First-principles data

V_O with 2 added H near the a-Al₂O₃/a-InGa₃Zn₂O₈ interface, 5.2 Å into the amorphous Al2O3 from interface 1 by HISS (remark: one site in one model; a metastable level in HSE06; the passivant doesn't stay bonded at the defect; the same calculation in HSE06 missed its lab check) → thermodynamic transition level ε(+3/+2) relative to the valence band maximum of amorphous InGa₃Zn₂O₈ 0.75 eV
an O vacancy with added H near the interface of amorphous HfO2 on amorphous InGa3Zn2O8, 0.7 Å into the amorphous InGa3Zn2O8 from interface 1 by HISS (remark: one site in one model; a metastable level in HSE06; the passivant doesn't stay bonded at the defect; the same calculation in HSE06 missed its lab check) → thermodynamic transition level ε(+2/+1) relative to the valence band maximum of amorphous InGa₃Zn₂O₈ 2.38 eV